DFT results

formula	symmetry	system	functional	remark	result
orthorhombic Ta₂O₅ (tantalum pentoxide)	Pmmn	-1.5% equibiaxial strain in (100)	PET-OMat-S+D3(BJ) (machine-learned potential)	doubtful	E(ε) − E(0) 9.573 meV/atom; average in-plane stress (tensile positive) -7.473 GPa
monoclinic ScCu₂InO₄ (scandium copper indium oxide)	P2/m	+1% biaxial strain in (001), no Poisson relaxation	SevenNet-0 (machine-learned potential)	-	E(ε) − E(0) 2.092 meV/atom; average in-plane stress (tensile positive) 2.411 GPa
orthorhombic SnGeSi₂O₈	Cmm2	-2% strain applied along the [100] axis	rigid-ion Morse (force field)	-	E(ε) − E(0) 4.841 meV/atom; uniaxial stress σ (positive in tension) -8.350 GPa
B20 iron monosilicide	-	+0.8% equibiaxial strain in (001)	DFT (PBEsol)	-	E(ε) − E(0) 1.865 meV/atom; average in-plane stress (tensile positive) 3.569 GPa
rhombohedral Ti-Ta compound TiTa₆	R-3	+1.5% equibiaxial strain in (0001)	EAM (force field)	-	E(ε) − E(0) 7.421 meV/atom; average in-plane stress (tensile positive) 4.339 GPa
rhombohedral Ge₃Si₃N₈	R-3m	+1.5% equibiaxial strain in (0001)	DFT (PBE)	doubtful	E(ε) − E(0) 7.901 meV/atom
orthorhombic W₃MoS₄Se₄	Pmm2	-2% equibiaxial strain in (010)	GFN1-xTB (tight binding)	-	E(ε) − E(0) 9.723 meV/atom; average in-plane stress (tensile positive) -4.489 GPa
tetragonal Co-Ni-Cu compound CoNiCu	I4mm	+1% [110] uniaxial strain, lateral dimensions fixed	PET-OMat-S (machine-learned potential)	-	E(ε) − E(0) 0.787 meV/atom; uniaxial stress σ (positive in tension) 2.270 GPa
SiO2	Fd-3m	+2.4% uniaxial strain along [111]	non-SCC DFTB (tight binding)	-	E(ε) − E(0) 6.145 meV/atom; uniaxial stress σ (positive in tension) 5.101 GPa
hexagonal LaRu₃As₂ (lanthanum ruthenium arsenide)	P6/mmm	+1.6% biaxial strain in (0001), no Poisson relaxation	MACE-MPA-0 (machine-learned potential)	-	E(ε) − E(0) 8.826 meV/atom; average in-plane stress (tensile positive) 4.752 GPa
BaSrZr2O6	Amm2	+2.4% biaxial strain in the (001) plane	rigid-ion Morse (force field)	doubtful	E(ε) − E(0) 16.59 meV/atom; average in-plane stress (tensile positive) 7.294 GPa
zinc-blende InP	F-43m	-4.5% biaxial strain in the (001) plane	DFT-LDA	-	E(ε) − E(0) 32.58 meV/atom; average in-plane stress (tensile positive) -4.872 GPa
monoclinic KScCd₂F₈ (potassium scandium cadmium fluoride)	Cm	+1.5% [010] uniaxial strain, lateral dimensions fixed	MACE-MPA-0 (machine-learned potential)	-	E(ε) − E(0) 1.134 meV/atom; uniaxial stress σ (positive in tension) 1.267 GPa
trigonal Co-Au-Cu-Sn compound CoAuCu₂Sn₄	P3m1	-3% [11-20] uniaxial strain, lateral dimensions fixed	PET-OMat-S (machine-learned potential)	-	E(ε) − E(0) 6.242 meV/atom; uniaxial stress σ (positive in tension) -3.458 GPa
GeSi2O6	C222	+1.6% uniaxial strain along [100], other dimensions held	rigid-ion Morse (force field)	-	E(ε) − E(0) 2.206 meV/atom; uniaxial stress σ (positive in tension) 2.951 GPa
fluorite-type purple plague	-	-0.8% strain applied along the [001] axis	PET-OMat-S (machine-learned potential)	-	E(ε) − E(0) -0.023 meV/atom; uniaxial stress σ (positive in tension) 0.034 GPa
CsCrP2Se7	C2	+1% uniaxial strain along [100]	MACE-MPA-0 (machine-learned potential)	-	E(ε) − E(0) 0.346 meV/atom; uniaxial stress σ (positive in tension) 0.355 GPa
TlBiS2	R-3m	-1.2% uniaxial strain along [11-20]	DFT-LDA	-	E(ε) − E(0) 0.673 meV/atom; uniaxial stress σ (positive in tension) -0.705 GPa
cubic Ti-Cr-Co compound TiCrCo₄	F-43m	-2.25% equibiaxial strain in (001)	MACE-MPA-0 (machine-learned potential)	-	E(ε) − E(0) 10.35 meV/atom; average in-plane stress (tensile positive) -6.166 GPa
trigonal CdHgSe₂ (cadmium mercury selenide)	P3m1	+1.5% [1-100] uniaxial strain, lateral dimensions fixed	DFT (PBE)	-	E(ε) − E(0) 1.109 meV/atom; uniaxial stress σ (positive in tension) 0.925 GPa
monoclinic SnSi₇ (tin silicide)	Pm	+1.5% equibiaxial strain in (100)	r2SCAN meta-GGA	-	E(ε) − E(0) 6.338 meV/atom; average in-plane stress (tensile positive) 3.033 GPa
ZrSi3O8	P3	+1.6% uniaxial strain along [0001], other dimensions held	PET-OMAD-S (machine-learned potential)	-	E(ε) − E(0) 2.186 meV/atom; uniaxial stress σ (positive in tension) 2.364 GPa
trigonal Ba₂SrZr₂SnO₉	P3m1	-2% equibiaxial strain in (0001)	rigid-ion Morse (force field)	-	E(ε) − E(0) 11.28 meV/atom; average in-plane stress (tensile positive) -6.444 GPa
FeNi3B4	Pm	+3.6% shear strain between [010] and [001]	MACE-MPA-0 (machine-learned potential)	-	E(ε) − E(0) 4.613 meV/atom; τ 5.180 GPa
Si3Ge2Sn	P3m1	+3.6% biaxial strain in the (0001) plane	LAK	-	E(ε) − E(0) 31.44 meV/atom; average in-plane stress (tensile positive) 5.410 GPa
trigonal Co-Cu compound Co₂Cu	P-3m1	-1% equibiaxial strain in (0001)	MACE-MPA-0 (machine-learned potential)	-	E(ε) − E(0) 3.000 meV/atom; average in-plane stress (tensile positive) -4.367 GPa
monoclinic Ag-Ni-Sn compound Ag₂NiSn	Pm	+3.6% biaxial strain in (001), no Poisson relaxation	SevenNet-0 (machine-learned potential)	-	E(ε) − E(0) 20.29 meV/atom; average in-plane stress (tensile positive) 4.696 GPa
trigonal InGaP₂ (indium gallium phosphide)	P3m1	-4.5% biaxial strain in (0001), no Poisson relaxation	r2SCAN meta-GGA	-	E(ε) − E(0) 58.50 meV/atom; average in-plane stress (tensile positive) -9.971 GPa
rhombohedral InGaZnO₄ (IGZO)	R3m	+0.8% equibiaxial strain in (0001)	vdW-DF-cx	-	E(ε) − E(0) 1.199 meV/atom; average in-plane stress (tensile positive) 1.993 GPa
rhombohedral Sc₃Al₂N₅ (scandium aluminum nitride)	R-3m	+1.5% strain applied along the [11-20] axis	DFT (PBE)	-	E(ε) − E(0) 2.391 meV/atom; uniaxial stress σ (positive in tension) 5.074 GPa
Ga5AlN6	P3m1	-1.5% biaxial strain in the (0001) plane, other dimensions held	GFN1-xTB (tight binding)	-	E(ε) − E(0) 4.469 meV/atom; average in-plane stress (tensile positive) -3.846 GPa
trigonal Ag-In-Sn compound Ag₂InSn	P3m1	+2% biaxial strain in (0001), no Poisson relaxation	DFT (PBEsol)	-	E(ε) − E(0) 6.566 meV/atom; average in-plane stress (tensile positive) 2.453 GPa